Computed values

compound & symmetry & case & functional & remark & result \\
\hline
Al & Fm-3m & freestanding 1.38 nm (111) film, number of atomic layers N = 6 & PBEsol on rescaled r2SCAN geometries & this method missed its lab check on elements' work functions & work function 4.10 eV \\
gas-phase dissociation GeMe3Br → GeMe3 + Br & - & - & B2GP-PLYP-D3(BJ)//ωB97X-D3(BJ) & not checked against measurements & energy required to break the bond at T = 0 K 3.89 eV \\